Calculated properties

ωB97M-V/SMD//B3LYP-D4 predicts that the second intermediate in the aqueous cleavage of the Si-N bond of Si(NH2)3-NHSiH3 (a cluster model of silicon nitride) by acetic acid (3 further explicit waters, etchant at 1 mol/L, associative path; at this point: adduct) has a Wiberg bond index of the Si–N bond to the leaving group of 0.69, an intrinsic atomic orbital (IAO) charge on the Si center of 1.74 e, a q_IAO(leaving N) of -1.18 e and a Si-O WBO (newly formed bond) of 0.73.
RPBE//rev-vdW-DF2 predicts that the reaction Mo(C6H6)(CO)3* → Mo(cyclo[CCHCHCHCHCH])(CO)3* + H* on Mo(110) (remark: this method puts whole depositions too far uphill) has an energy of reaction with all species adsorbed separately of -0.02 eV.
r2SCAN predicts that F on C's site in 4H-SiC (P63mc) (4H polytype, hexagonal (h) C site, charge +1, F relaxed off the site) has an interatomic distance between F and the closest of the silicon atoms neighboring it or its unrelaxed position of 1.77 Å, a longitudinal spring constant between fluorine and its nearest silicon atom among the neighbors of its relaxed and initial positions of 4.3 eV/Å², a F–Si distance for the 2nd nearest Si atom among the neighbors of F and of its initial site of 1.83 Å, a F–Si stretching force constant for the 2nd nearest Si atom among the neighbors of F and of its initial site of 1.1 eV/Å², an interatomic distance between F and the closest of the carbon atoms neighboring it or its unrelaxed position of 2.47 Å and a longitudinal spring constant between fluorine and its nearest carbon atom among the neighbors of its relaxed and initial positions of 4.8 eV/Å².
rev-vdW-DF2 gives adsorbed SiI3OCH(CH2N(CH3)2)(CH3) on the Si-terminated NiSi2(111) surface a shortest adsorbate-to-substrate N–Si bond distance of 2.17 Å, an adsorbate C–C bond length of 1.52 Å, a largest C-N bond length inside the adsorbate of 1.50 Å, a length of the C–O bond in the adsorbed state of 1.45 Å, a length of the O–Si bond in the adsorbed state of 1.63 Å and a largest Si-I bond length inside the adsorbate of 2.47 Å.
r²SCAN with spin–orbit coupling + Boltzmann transport with a constant mean free path gives L12 Pt3Zn (Pm-3m) (crystal structure from r2SCAN) (remark: not checked against measurements) an orbital contribution to the transverse MR ratio (3-axis avg., B·λ = 100 T·nm) of 0.86 %, an orbital contribution to the transverse MR ratio (3-axis avg., B·λ = 1000 T·nm) of 39 %, a relative resistivity change from orbital motion in a longitudinal magnetic field, averaged over three axes at Bℓ = 100 T nm of 0.38 % and a relative resistivity change from orbital motion in a longitudinal magnetic field, averaged over three axes at Bℓ = 1000 T nm of 13 %.
scalar-relativistic r²SCAN predicts that a neutral Ar atom interacting with a neutral Ru atom in vacuum (lowest state found, positive when the dipole vector (− to +) points toward Ru) has a dipole moment with the atoms 0.6 Å apart of -0.04 D, a dipole moment with the atoms 0.7 Å apart of 1.66 D, a dipole moment with the atoms 0.8 Å apart of 4.08 D, a dipole moment with the atoms 0.9 Å apart of 3.39 D, a dipole moment with the atoms 1 Å apart of 0.91 D and a dipole moment with the atoms 1.1 Å apart of 0.62 D.
rev-vdW-DF2 on r²SCAN+rVV10 geometries predicts that the reaction Si-O + H2O → Si-OH + H-O of one molecule with one Si-O bond in amorphous La2Si2O7 (lowest found in a search over such bonds) (remark: the same calculation in r2SCAN+rVV10 missed its lab check on reaction energies; a learned potential made the glass; the search is unsure in glasses with a metal) has a ΔrE relative to the infinitely separated molecule and glass, negative if exoergic of -1.16 eV.
rev-vdW-DF2 gives Sn_Co in CoSi2(111) (Si-terminated, site depth 0.7 Å) (Sn moves off-site on relaxation) (remark: this method missed its lab check on pure metals; the thin clean slab is slightly more stable with its upper planes slid; reference state: metastable, as a structure with a displaced host atom lies lower) a segregation energy relative to the equivalent site 3.8 Å below the surface (negative if this site is favored) of -2.59 eV.
r2SCAN predicts that sphalerite-type Ga0.75Sc0.25N with In occupying 16.7% of the cation sublattice (unstressed, disorder represented by a single Ga28Sc12In8N48 quasirandom cell) (remark: not checked against measurements) has an energy relative to the wurtzite phase of 47.8 meV per formula unit.
r2SCAN predicts that monoclinic (P21/c) Hf0.5Zr0.5O2 with Eu on 6.25% of the cation sites and compensating vacancies on 1.56% of the O sites (stress-free, one quasi-random Hf15Zr15Eu2O63 cell) (remark: not checked against measurements) has a smallest pseudocubic lattice constant of 5.163 Å, a pseudocubic lattice parameter bpc, with apc ≤ bpc ≤ cpc of 5.226 Å and a longest pseudocubic lattice constant of 5.334 Å.
r²SCAN-D4//ωB97X-D3(BJ) predicts that the gas-phase ion-pair formation e⁻ + SnMe3(O2CH) → SnMe3⁺ + O2CH⁻ + e⁻ (remark: not checked against measurements) has a 0 K thermochemical threshold energy of 7.13 eV.
binary-encounter-Bethe (BEB) theory on Hartree-Fock orbitals with an ωB97M-V threshold predicts that gaseous YCl2(SH) (name: dichloro(sulfanyl)yttrium) (remark: not checked against measurements; Hartree-Fock's electronic state may differ from DFT's) has a 100 eV total electron ionisation (EI) cross-section of 13.4 Å², a 200 eV total electron ionisation (EI) cross-section of 10.2 Å², a 500 eV total electron ionisation (EI) cross-section of 5.84 Å² and a 1000 eV total electron ionisation (EI) cross-section of 3.50 Å².
r²SCAN+rVV10 gives non-polar orthorhombic (Pbcn) HfO2 with Nd on 6.25% of the cation sites and compensating vacancies on 1.56% of the O sites (stress-free, one quasi-random Hf30Nd2O63 cell) an effective coordination number of neodymium of 5.9, a d_mean(Nd), bond length of 2.335 Å, an effective coordination number of hafnium of 5.7, a d_mean(Hf), bond length of 2.079 Å, an effective coordination number of oxygen of 2.8 and a d_mean(O), bond length of 2.085 Å.
r²SCAN+rVV10 gives tetragonal (P42/nmc) ZrO2 with Si on 6.25% of the cation sites (clamped to the polar phase's (111) plane at +2% biaxial strain, in its own lowest orientation, one quasi-random Zr30Si2O64 cell) (remark: not checked against measurements; the tetragonal cell is distorted, and is tetragonal only on average) a smallest pseudocubic lattice constant of 5.077 Å, a pseudocubic lattice parameter bpc, with apc ≤ bpc ≤ cpc of 5.142 Å and a longest pseudocubic lattice constant of 5.232 Å.
RPBE gives Cl substituting for Al at the coincidence interface of NiAl(110) with bcc Ta(110) (interfacial solute density of one atom per 0.70 nm², 2:3 surface cells in coincidence at 0°, tantalum layer strained by 0.1% and 0.1%) (remark: the same calculation in r2SCAN missed its lab check; an idealized interface, with no sites tried inside the Ta; the conductor would break within itself first) an effect of solute on work of separation, per solute atom, Rice-Wang (positive = cohesion-enhancing, negative = embrittling), NiAl-side fracture surface carrying the solute of -2.18 eV.
PBE0-D3(BJ)//ωB97X-D3(BJ) predicts that the gas-phase dissociative ionization e⁻ + RuMeF2 → RuMeF + F⁺ + 2 e⁻ (remark: not checked against measurements) has a 0 K thermochemical threshold energy of 22.07 eV.
r²SCAN-D4//ωB97X-D3(BJ) gives the gas-phase dissociative electron attachment e⁻ + CF3CHO → CF3CO + H⁻ (parent molecule: trifluoroacetaldehyde) (remark: not checked against measurements) a 0 K thermochemical threshold energy of 3.06 eV.
B2GP-PLYP-D3(BJ)//ωB97X-D3(BJ) gives the LiBr⁺ + LiBr⁻ ion-pair channel in electron collisions with gas-phase [LiBr]2 (remark: not checked against measurements) a 0 K thermochemical threshold energy of 10.43 eV.
HSE06 gives O interstitial in 1:1:2 (In:Ga:Zn) amorphous In-Ga-Zn oxide (at a site where it rests at charge 0 as a peroxide ion, with O bonded to Ga at 2.14 Å, Zn at 2.16 Å, In at 2.22 Å, and O bonded to Ga at 1.91 Å, Zn at 2.10 Å, Zn at 2.11 Å) (remark: a learned potential made the glass; not checked against measurements, and a related check on crystals missed; the RPA puts such levels lower in energy; one site in one model) an E_CBM - E(0/2-) of 0.87 eV.
r2SCAN predicts that β-Ga2O3 (C2/m) with Hf on 2.5% of the Ga sites (9.5×10²⁰ cm⁻³) (periodic array of neutral dopants, site beside 6 O, at the undoped r2SCAN lattice, no spin-orbit coupling) (remark: the same calculation in HSE06 missed its lab check) has an optical bandgap increase with EF raised rigidly in the undoped host bands to give the same electron count of 1.048 eV, an optical effective mass of the undoped host in the rigid-band approximation at the same electron concentration of 0.426 m_e and an unscreened plasmon energy of the undoped host at matched electron density in the rigid-band approximation (RBA) of 1.76 eV.
optB88-vdW//r²SCAN+rVV10 predicts that the reaction Mo(NMe2)4 → Mo(NMe2)3* + NMe2* (opening one of the surface's Si-Si bonds; Mo(NMe2)4 = tetrakis(dimethylamido)molybdenum) on H-capped silicon (100)-(2×1) surface, one H on each atom of the dimers (simulation cell cross-section 1.18 nm²) (remark: r2SCAN+rVV10 missed its lab check on barriers; a higher saddle may lie on the way; a structure isn't fully relaxed; an electron probably moves on adsorption; an unconfirmed saddle) has a reaction barrier from the adsorbed state of 1.01 eV.
CCSD(T)//ωB97X-D3(BJ) predicts that the gas-phase dissociative electron attachment e⁻ + SnH2(iPr) → SnH2 + iPr⁻ (remark: not checked against measurements) has a 0 K thermochemical threshold energy of 1.66 eV.
PBE0-D3(BJ)/SMD//B3LYP-D4 with 12 explicit outer waters gives the aqueous half-reaction [Mn(OH)(H2O)5]²⁺ + e⁻ ⇌ [Mn(OH)(H2O)5]⁺ (remark: the method's mean absolute error on like measurements is 0.19 V; a structure keeps a stray imaginary mode) a standard electrode potential vs SHE of 0.99 V.
LDA predicts that rutile-structured TiO2 with Ti-site Zr substitution (4 in 8 f.u.) (single SQS, relaxed to zero stress, space group Cm, ideal rutile axes a ≤ b, single domain, 0 K, constant strain) (remark: the same calculation in r2SCAN+rVV10 missed its lab check; the cell is polar, so this may be a frozen ferroelectric's response; undoped rutile TiO2 comes out much too soft) has a lowest principal static dielectric constant of 49.5, a middle eigenvalue of the static dielectric tensor of 115 and a static relative permittivity εr (maximum principal value) of 252.
PBEsol on r²SCAN geometries predicts that an extra Ni atom in hydrogenated amorphous silicon nitride (SiN:H) with 20% H (charge +3, Fermi level at mid-gap, mean over cells' lowest sites) (remark: not checked against measurements; the glass is a bond-switching model; charge or spin leaves the guest in some cells; the guest binds to a flaw of the glass in some cells; this method may prefer other sites) has an insertion energy relative to bulk Ni of 5.69 eV and a solution energy with a gas-phase Ni atom as reference of 0.23 eV.
HSE06 on r²SCAN geometries predicts that an O atom (bonded to 2 In, 1 Ga and 1 Zn; 3.28 Å from the defect) at an O vacancy (charge 0; the missing O was bonded to 1 In, 1 Ga and 2 Zn; nearest metals Zn at 1.7 Å, In at 1.7 Å, Ga at 2.0 Å, Zn at 2.4 Å and Zn at 3.5 Å) in amorphous multicomponent oxide with In, Ga and Zn cations in a mole ratio of 2:1:3 (remark: such values missed their lab check; a learned potential made the glass; it may ionize in a larger cell; includes a lasting rearrangement of the glass) has a ¹⁷O quadrupolar coupling constant C_Q of 3.19 MHz.
transition-state theory on r²SCAN+rVV10 gives the reaction O-H* + HfCl4 → O-HfCl3* + HCl at a full inhibitor layer of trimethoxy(propyl)silane (bound by Si(nPr)(OMe)3 + H* → SiC5H13O2* + CH4O; 1.6 per nm²), less one molecule per cell, on amorphous Ta2O5 with 4.7×10¹⁴ OH/cm² (at a gas pressure of 10 Pa, in a 1.27 nm² simulation cell) (remark: not checked against measurements; one patch of a glass that a learned potential made; the slab has a lower form; with estimated vibrations) a kB T² d ln k/dT for the reaction from the adsorbed state at 250 °C of 0.61 eV, a log₁₀ of the Arrhenius prefactor for the surface reaction starting from the adsorbed state, in s⁻¹, at 250 °C of 13.1, a log10 of the rate constant from the adsorbed state in s⁻¹ at 250 °C of 7.2 and a decadic logarithm of the reaction probability per incident molecule at 250 °C of 0.0.
RPBE//rev-vdW-DF2 gives an adlayer of C6H6 on Si-terminated tetragonal WSi2(112) (1.66 nm² cell) (remark: not checked against measurements) a ΔE_ads per adsorbate (mean, 0.6 nm^-2, negative = exothermic) of 0.12 eV, a ΔE_ads per adsorbate (mean, 1.2 nm^-2, negative = exothermic) of 0.15 eV, a ΔE_ads per adsorbate (mean, 1.8 nm^-2, negative = exothermic) of 0.35 eV and a ΔE_ads per adsorbate (mean, 2.4 nm^-2, negative = exothermic) of 0.47 eV.
transition-state theory on rev-vdW-DF2//r²SCAN+rVV10 predicts that the reaction Hf(NMe2)4 → Hf(NMe2)3* + NMe2* (Hf(NMe2)4 = tetrakis(dimethylamido)hafnium) at a full inhibitor layer of trimethylamine (bound by NMe3 → C3H8N* + ½ H2; 3.2 per nm²), less one molecule per cell, on clean Ru(0001) (at a gas pressure of 10 Pa, in a 1.57 nm² simulation cell) (remark: not checked against measurements; from a constrained structure, not a true saddle; the inhibitors move aside, over an unknown barrier; with estimated vibrations) has a log10 of the rate constant from the adsorbed state in s⁻¹ at 250 °C of 1.9.
HSE06 on r²SCAN geometries gives an O atom (bonded to 1 In, 1 Ga and 1 Zn; 3.13 Å from the defect) at interstitial H (charge +1; as a hydroxyl; nearest metals Ga at 2.4 Å, In at 2.7 Å, In at 2.7 Å, Ga at 2.9 Å and Ga at 3.1 Å) in amorphous multicomponent oxide with In, Ga and Zn cations in a mole ratio of 4:1:1 (remark: such values missed their lab check; a learned potential made the glass) a ¹⁷O quadrupolar coupling constant C_Q of 4.72 MHz.
r2SCAN gives the O atom (of those within 4 Å) whose 1s level changes most at an O vacancy (charge 0) in amorphous InGaZnO4 of low density (5.24 g/cm³) (remark: such values missed their lab check; a learned potential made the glass; some sites aren't minima in HSE06; some sites include a lasting rearrangement of the glass) a mean absolute ¹⁷O NQCC (C_Q) for the 5 sites with a first coordination shell of 1 In and 2 Ga of 4.92 MHz and a size of the quadrupole coupling C_Q of ¹⁷O (mean over the 7 sites where it's bonded to 1 In, 1 Ga and 1 Zn) of 4.44 MHz.
r²SCAN+rVV10 predicts that polar orthorhombic (Pca21) ZrO2 with Be on 3.12% of the cation sites and compensating vacancies on 1.56% of the O sites ((111) film at -2% biaxial strain, one quasi-random Zr31BeO63 cell, single domain, axis 1 the long one and 3 along the polarization as counted from fluorite) (remark: not checked against measurements) has a piezoelectric coefficient e33 of -2.43 C/m², a piezoelectric coefficient e31 of -1.22 C/m², a piezoelectric coefficient e32 of -1.95 C/m², a piezoelectric coefficient e15 of -0.10 C/m² and a piezoelectric coefficient e24 of 0.67 C/m².